First-principles data

r2SCAN+rVV10 gives tetragonal (P42/nmc) ZrO2 with Ge on 6.25% of the cation sites and Ti on 6.25% of the cation sites (stress-free, one quasi-random Zr28Ge2Ti2O64 cell) (remark: not checked against measurements) a bulk modulus K (VRH) of 183 GPa and a polycrystalline shear modulus in the Hill approximation of 46 GPa.
r²SCAN gives Sc,Cl-codoped polar orthorhombic ZrO₂ (Pca2₁) with Sc on 6.25% of cation sites and Cl on 3.12% of anion sites (σ = 0, single SQS configuration, Zr₃₀Sc₂O₆₂Cl₂) (remark: not checked against measurements) a bulk modulus K (VRH) of 186 GPa and a polycrystalline shear modulus in the Hill approximation of 99 GPa.
r2SCAN+rVV10 gives polar orthorhombic (Pca21) ZrO2 with La on 12.5% of the cation sites and Mo on 6.25% of the cation sites (stress-free, one quasi-random Zr26La4Mo2O64 cell) (remark: not checked against measurements; uncertain, as one strain is very soft) a bulk modulus K (VRH) of 168 GPa and a polycrystalline shear modulus in the Hill approximation of 79 GPa.
r2SCAN+rVV10 predicts that the P21/c monoclinic phase of HfO₂ with Ho dopants at 18.8% of cation sites and charge-neutralizing O vacancies at 4.69% of sites (σ = 0, single SQS configuration, Hf₂₆Ho₆O₆₁) (remark: not checked against measurements) has a bulk modulus K (VRH) of 185 GPa and a polycrystalline shear modulus in the Hill approximation of 90 GPa.
r2SCAN+rVV10 predicts that the polar Pca2₁ phase of Hf₀.₅Zr₀.₅O₂ with 3.12 cat.% Sr and 6.25 cat.% Ta (σ = 0, single SQS configuration, Zr₁₅Hf₁₄Ta₂SrO₆₄) (remark: not checked against measurements) has a bulk modulus K (VRH) of 212 GPa and a polycrystalline shear modulus in the Hill approximation of 110 GPa.
r2SCAN+rVV10 predicts that polar orthorhombic (Pca21) HfO2 with La on 12.5% of the cation sites, Si on 6.25% of the cation sites and compensating vacancies on 3.12% of the O sites (stress-free, one quasi-random Hf26La4Si2O62 cell) (remark: not checked against measurements) has a bulk modulus K (VRH) of 189 GPa and a polycrystalline shear modulus in the Hill approximation of 68 GPa.
r2SCAN+rVV10 gives the polar Pca2₁ phase of HfO₂ with 6.25 cat.% Ca and 12.5 cat.% Ta (σ = 0, single SQS configuration, Hf₂₆Ta₄Ca₂O₆₄) (remark: not checked against measurements; the atoms moved further after the cell was relaxed, which leaves some stress) a bulk modulus K (VRH) of 213 GPa and a polycrystalline shear modulus in the Hill approximation of 112 GPa.
r2SCAN+rVV10 gives polar orthorhombic (Pca21) ZrO2 with Eu on 6.25% of the cation sites and compensating vacancies on 1.56% of the O sites (stress-free, one quasi-random Zr30Eu2O63 cell) (remark: not checked against measurements) a bulk modulus K (VRH) of 211 GPa and a polycrystalline shear modulus in the Hill approximation of 97 GPa.
HSE06 gives Sc,Cl-codoped polar orthorhombic Hf₀.₅Zr₀.₅O₂ (Pca2₁) with Sc on 6.25% of cation sites and Cl on 3.12% of anion sites (σ = 0, single SQS configuration, Hf₁₅Zr₁₅Sc₂O₆₂Cl₂) (remark: not checked against measurements) a bulk modulus K (VRH) of 191 GPa and a polycrystalline shear modulus in the Hill approximation of 104 GPa.
r2SCAN+rVV10 predicts that tetragonal (P42/nmc) Hf₀.₂₅Zr₀.₇₅O₂:Ca with Ca at a cation-site fraction of 6.25% and compensating V_O at an O-site fraction of 3.12% (σ = 0, single SQS configuration, Zr₂₃Hf₇Ca₂O₆₂) (remark: not checked against measurements; the tetragonal cell is distorted, and is tetragonal only on average) has a bulk modulus K (VRH) of 199 GPa and a polycrystalline shear modulus in the Hill approximation of 78 GPa.
r2SCAN+rVV10 predicts that (Sr, Ta)-codoped t-ZrO₂ (P42/nmc) with dopants on 6.25% and 12.5% of cation sites, respectively (σ = 0, single SQS configuration, Zr₂₆Ta₄Sr₂O₆₄) (remark: not checked against measurements; the tetragonal cell is distorted, and is tetragonal only on average; the atoms moved further after the cell was relaxed, which leaves some stress) has a bulk modulus K (VRH) of 125 GPa and a polycrystalline shear modulus in the Hill approximation of 44 GPa.
r2SCAN+rVV10 predicts that (Sr, Nb) co-doped monoclinic HfO₂ (P21/c) with 3.12% Sr and 6.25% Nb on the cation sites (σ = 0, single SQS configuration, Hf₂₉Nb₂SrO₆₄) (remark: not checked against measurements) has a bulk modulus K (VRH) of 180 GPa and a polycrystalline shear modulus in the Hill approximation of 100 GPa.
r2SCAN+rVV10 predicts that monoclinic (P21/c) HfO₂ where La and Y occupy 3.12% and 3.12% of the cation sites and compensating vacancies occupy 1.56% of the O sites (σ = 0, single SQS configuration, Hf₃₀LaYO₆₃) (remark: not checked against measurements) has a bulk modulus K (VRH) of 176 GPa and a polycrystalline shear modulus in the Hill approximation of 97 GPa.
r2SCAN+rVV10 predicts that tetragonal (P42/nmc) Hf0.5Zr0.5O2 with Al on 6.25% of the cation sites and F on 3.12% of the anion sites (stress-free, one quasi-random Hf15Zr15Al2O62F2 cell) (remark: not checked against measurements) has a bulk modulus K (VRH) of 178 GPa and a polycrystalline shear modulus in the Hill approximation of 50 GPa.
LDA gives Hf₀.₇₅Zr₀.₂₅O₂ (polar orthorhombic Pca2₁) doped with Ca on 6.25% of the cation sublattice and charge-balanced by vacancies on 3.12% of O sites (σ = 0, single SQS configuration, Hf₂₃Zr₇Ca₂O₆₂) (remark: not checked against measurements) a bulk modulus K (VRH) of 222 GPa and a polycrystalline shear modulus in the Hill approximation of 102 GPa.
HSE06 predicts that Pca2_1 HfO₂:Sr with 3.12% Sr on the cation sublattice and 1.56% compensating plus 3.12% uncompensated V_O on the O sublattice (σ = 0, single SQS configuration, Hf₃₁SrO₆₁) (remark: not checked against measurements) has a bulk modulus K (VRH) of 203 GPa and a polycrystalline shear modulus in the Hill approximation of 105 GPa.
r²SCAN predicts that the polar Pca2₁ phase of HfO₂ with 9.38 cat.% Ga and 9.38 cat.% V (σ = 0, single SQS configuration, Hf₂₆Ga₃V₃O₆₄) (remark: not checked against measurements; uncertain, as one strain is very soft) has a bulk modulus K (VRH) of 80 GPa and a polycrystalline shear modulus in the Hill approximation of 47 GPa.
r2SCAN+rVV10 predicts that polar orthorhombic (Pca21) HfO2 with Ba on 3.12% of the cation sites and W on 3.12% of the cation sites (stress-free, one quasi-random Hf30BaWO64 cell) (remark: not checked against measurements) has a bulk modulus K (VRH) of 203 GPa and a polycrystalline shear modulus in the Hill approximation of 108 GPa.
r2SCAN+rVV10 predicts that the polar Pca2₁ phase of HfO₂ with 3.12 cat.% Al and 3.12 cat.% P (σ = 0, single SQS configuration, Hf₃₀AlPO₆₄) (remark: not checked against measurements; a more distorted form of the stress-free polar phase is lower) has a bulk modulus K (VRH) of 201 GPa and a polycrystalline shear modulus in the Hill approximation of 102 GPa.
PBEsol predicts that non-centrosymmetric orthorhombic Pca21 ZrO₂ with S on 1.56% of the anion positions (fully relaxed Zr₃₂O₆₃S supercell) (remark: not checked against measurements) has a bulk modulus K (VRH) of 202 GPa and a polycrystalline shear modulus in the Hill approximation of 100 GPa.
r²SCAN predicts that Pca21-phase Hf₀.₅Zr₀.₅O₂ doped with 12.5% La and 6.25% Ti (cation-site basis) and containing 3.12% compensating O vacancies (O-site basis) (σ = 0, single SQS configuration, Hf₁₃Zr₁₃La₄Ti₂O₆₂) (remark: not checked against measurements) has a bulk modulus K (VRH) of 180 GPa and a polycrystalline shear modulus in the Hill approximation of 78 GPa.
LDA gives the polar Pca2₁ phase of HfO₂ with 6.25 cat.% Y and 6.25 cat.% P (σ = 0, single SQS configuration, Hf₂₈Y₂P₂O₆₄) (remark: not checked against measurements) a bulk modulus K (VRH) of 192 GPa and a polycrystalline shear modulus in the Hill approximation of 73 GPa.
r2SCAN+rVV10 predicts that polar orthorhombic (Pca21) HfO2 with Mg on 3.12% of the cation sites, compensating vacancies on 1.56% of the O sites and uncompensated vacancies on 1.56% of the O sites (stress-free, one quasi-random Hf31MgO62 cell) (remark: not checked against measurements) has a bulk modulus K (VRH) of 219 GPa and a polycrystalline shear modulus in the Hill approximation of 111 GPa.
PBEsol gives the polar Pca2₁ phase of HfO₂ with 6.25 cat.% La and 6.25 cat.% V (σ = 0, single SQS configuration, Hf₂₈La₂V₂O₆₄) (remark: not checked against measurements; uncertain, as one strain is very soft) a bulk modulus K (VRH) of 185 GPa and a polycrystalline shear modulus in the Hill approximation of 84 GPa.